{"compound": "CaTm2UO7", "space_group": "Cmcm", "system": "temperature: 300", "method": "Boltzmann equation in PET-OMat, on a structure that the potential relaxed and DFT didn't", "directionally averaged lattice contribution to the thermal conductivity at room temperature (MLFF + BTE) [W/mK]": 1.93, "lattice thermal conductivity along the most conductive direction at room temperature from the Boltzmann transport equation with a machine-learned potential [W/mK]": 2.13, "MLIP-BTE phonon thermal conductivity at room temperature, minimised over all directions [W/mK]": 1.75, "MLIP-based Boltzmann-transport lattice thermal conductivity anisotropy (highest/lowest direction) at room temperature": 1.22, "direction-averaged LTC in the isotopically pure limit at room temperature (MLP-based phonon BTE) [W/mK]": 1.93, "mean relative phonon linewidth at room temperature (BTE, machine-learning potential) [%]": 6.1}
{"compound": "LaVO4", "space_group": "P21/c", "system": "temperature: 300", "method": "Boltzmann equation in PET-MAD, on a structure that the potential relaxed and DFT didn't", "directionally averaged lattice contribution to the thermal conductivity at room temperature (MLFF + BTE) [W/mK]": 2.04, "lattice thermal conductivity along the most conductive direction at room temperature from the Boltzmann transport equation with a machine-learned potential [W/mK]": 2.33, "MLIP-BTE phonon thermal conductivity at room temperature, minimised over all directions [W/mK]": 1.83, "MLIP-based Boltzmann-transport lattice thermal conductivity anisotropy (highest/lowest direction) at room temperature": 1.28, "direction-averaged LTC in the isotopically pure limit at room temperature (MLP-based phonon BTE) [W/mK]": 2.04, "mean relative phonon linewidth at room temperature (BTE, machine-learning potential) [%]": 3.3}
{"compound": "BiAlTe", "space_group": "P-3m1", "system": "temperature: 300", "method": "Boltzmann equation in PET-MAD (on a structure that the potential relaxed and DFT didn't)", "directionally averaged lattice contribution to the thermal conductivity at room temperature (MLFF + BTE) [W/mK]": 5.50, "lattice thermal conductivity along the most conductive direction at room temperature from the Boltzmann transport equation with a machine-learned potential [W/mK]": 8.20, "MLIP-BTE phonon thermal conductivity at room temperature, minimised over all directions [W/mK]": 0.20, "MLIP-based Boltzmann-transport lattice thermal conductivity anisotropy (highest/lowest direction) at room temperature": 53.44, "direction-averaged LTC in the isotopically pure limit at room temperature (MLP-based phonon BTE) [W/mK]": 5.80, "mean relative phonon linewidth at room temperature (BTE, machine-learning potential) [%]": 1.1}
{"compound": "TlSc2Ga3O9", "space_group": "P6_3cm", "system": "temperature: 300", "method": "Boltzmann equation in PET-MAD, on a structure that the potential relaxed and DFT didn't", "directionally averaged lattice contribution to the thermal conductivity at room temperature (MLFF + BTE) [W/mK]": 6.00, "direction-averaged LTC in the isotopically pure limit at room temperature (MLP-based phonon BTE) [W/mK]": 6.08, "mean relative phonon linewidth at room temperature (BTE, machine-learning potential) [%]": 2.7, "MLIP-BTE fraction of phonon thermal conductivity arising from intermode tunneling at room temperature [%]": 9, "proportion of heat-carrying phonon scattering due to 4-phonon interactions at room temperature (Peierls-Boltzmann equation, machine-learning force field) [%]": 8, "MLIP-BTE mean free path Λ_50 at 50% thermal conductivity accumulation at room temperature [nm]": 52.9}
{"compound": "Rb3CrN3", "space_group": "C2/m", "system": "temperature: 300", "method": "Boltzmann equation in PET-OMat, on a structure that the potential relaxed and DFT didn't", "directionally averaged lattice contribution to the thermal conductivity at room temperature (MLFF + BTE) [W/mK]": 0.77, "lattice thermal conductivity along the most conductive direction at room temperature from the Boltzmann transport equation with a machine-learned potential [W/mK]": 1.02, "MLIP-BTE phonon thermal conductivity at room temperature, minimised over all directions [W/mK]": 0.59, "MLIP-based Boltzmann-transport lattice thermal conductivity anisotropy (highest/lowest direction) at room temperature": 1.74, "direction-averaged LTC in the isotopically pure limit at room temperature (MLP-based phonon BTE) [W/mK]": 0.79, "mean relative phonon linewidth at room temperature (BTE, machine-learning potential) [%]": 4.8}
{"compound": "KInSi", "space_group": "P-6m2", "system": "temperature: 300, grain: 50", "method": "Boltzmann equation in PET-MAD, on a structure that the potential relaxed and DFT didn't", "directionally averaged lattice contribution to the thermal conductivity at room temperature (MLFF + BTE) [W/mK]": 5.23, "lattice thermal conductivity along the most conductive direction at room temperature from the Boltzmann transport equation with a machine-learned potential [W/mK]": 7.13, "MLIP-BTE phonon thermal conductivity at room temperature, minimised over all directions [W/mK]": 1.42, "MLIP-based Boltzmann-transport lattice thermal conductivity anisotropy (highest/lowest direction) at room temperature": 5.04, "direction-averaged LTC in the isotopically pure limit at room temperature (MLP-based phonon BTE) [W/mK]": 5.29, "mean relative phonon linewidth at room temperature (BTE, machine-learning potential) [%]": 1.4}
{"compound": "HfPtGe", "space_group": "F-43m", "system": "temperature: 300", "method": "Boltzmann equation in PET-MAD, on a structure that the potential relaxed and DFT didn't", "directionally averaged lattice contribution to the thermal conductivity at room temperature (MLFF + BTE) [W/mK]": 19.08, "lattice thermal conductivity along the most conductive direction at room temperature from the Boltzmann transport equation with a machine-learned potential [W/mK]": 19.08, "MLIP-BTE phonon thermal conductivity at room temperature, minimised over all directions [W/mK]": 19.08, "MLIP-based Boltzmann-transport lattice thermal conductivity anisotropy (highest/lowest direction) at room temperature": 1.00, "direction-averaged LTC in the isotopically pure limit at room temperature (MLP-based phonon BTE) [W/mK]": 19.35, "mean relative phonon linewidth at room temperature (BTE, machine-learning potential) [%]": 0.5}
{"compound": "MgZnPtO4", "space_group": "Imma", "system": "temperature: 300, grain: 20", "method": "Boltzmann equation in PET-MAD, on a structure that the potential relaxed and DFT didn't", "directionally averaged lattice contribution to the thermal conductivity at room temperature (MLFF + BTE) [W/mK]": 27.22, "lattice thermal conductivity along the most conductive direction at room temperature from the Boltzmann transport equation with a machine-learned potential [W/mK]": 36.66, "MLIP-BTE phonon thermal conductivity at room temperature, minimised over all directions [W/mK]": 20.47, "MLIP-based Boltzmann-transport lattice thermal conductivity anisotropy (highest/lowest direction) at room temperature": 1.79, "direction-averaged LTC in the isotopically pure limit at room temperature (MLP-based phonon BTE) [W/mK]": 27.85, "mean relative phonon linewidth at room temperature (BTE, machine-learning potential) [%]": 1.0}
{"compound": "Ba2BeN2", "space_group": "I4/mmm", "system": "temperature: 300", "method": "Boltzmann equation in PET-MAD, on a structure that the potential relaxed and DFT didn't", "directionally averaged lattice contribution to the thermal conductivity at room temperature (MLFF + BTE) [W/mK]": 3.14, "lattice thermal conductivity along the most conductive direction at room temperature from the Boltzmann transport equation with a machine-learned potential [W/mK]": 3.16, "MLIP-BTE phonon thermal conductivity at room temperature, minimised over all directions [W/mK]": 3.11, "MLIP-based Boltzmann-transport lattice thermal conductivity anisotropy (highest/lowest direction) at room temperature": 1.01, "direction-averaged LTC in the isotopically pure limit at room temperature (MLP-based phonon BTE) [W/mK]": 3.15, "mean relative phonon linewidth at room temperature (BTE, machine-learning potential) [%]": 5.1}
{"compound": "Cs3CuTiS4", "space_group": "P2/c", "system": "temperature: 300", "method": "Boltzmann equation in PET-OMAD, on a structure that the potential relaxed and DFT didn't", "directionally averaged lattice contribution to the thermal conductivity at room temperature (MLFF + BTE) [W/mK]": 0.31, "lattice thermal conductivity along the most conductive direction at room temperature from the Boltzmann transport equation with a machine-learned potential [W/mK]": 0.53, "MLIP-BTE phonon thermal conductivity at room temperature, minimised over all directions [W/mK]": 0.17, "MLIP-based Boltzmann-transport lattice thermal conductivity anisotropy (highest/lowest direction) at room temperature": 3.12, "direction-averaged LTC in the isotopically pure limit at room temperature (MLP-based phonon BTE) [W/mK]": 0.32, "mean relative phonon linewidth at room temperature (BTE, machine-learning potential) [%]": 7.7}
{"compound": "CsCuTeO3", "space_group": "P2_1/m", "system": "temperature: 300", "method": "Boltzmann equation in PET-MAD, on a structure that the potential relaxed and DFT didn't", "directionally averaged lattice contribution to the thermal conductivity at room temperature (MLFF + BTE) [W/mK]": 0.90, "lattice thermal conductivity along the most conductive direction at room temperature from the Boltzmann transport equation with a machine-learned potential [W/mK]": 1.09, "MLIP-BTE phonon thermal conductivity at room temperature, minimised over all directions [W/mK]": 0.65, "MLIP-based Boltzmann-transport lattice thermal conductivity anisotropy (highest/lowest direction) at room temperature": 1.69, "direction-averaged LTC in the isotopically pure limit at room temperature (MLP-based phonon BTE) [W/mK]": 0.90, "mean relative phonon linewidth at room temperature (BTE, machine-learning potential) [%]": 3.8}
{"compound": "chalcopyrite CuBTe2", "system": "temperature: 300", "method": "Boltzmann equation in PET-OMAD (on a structure that the potential relaxed and DFT didn't)", "directionally averaged lattice contribution to the thermal conductivity at room temperature (MLFF + BTE) [W/mK]": 11.60, "lattice thermal conductivity along the most conductive direction at room temperature from the Boltzmann transport equation with a machine-learned potential [W/mK]": 11.80, "MLIP-BTE phonon thermal conductivity at room temperature, minimised over all directions [W/mK]": 11.2, "MLIP-based Boltzmann-transport lattice thermal conductivity anisotropy (highest/lowest direction) at room temperature": 1.05, "direction-averaged LTC in the isotopically pure limit at room temperature (MLP-based phonon BTE) [W/mK]": 12.20, "mean relative phonon linewidth at room temperature (BTE, machine-learning potential) [%]": 0.6}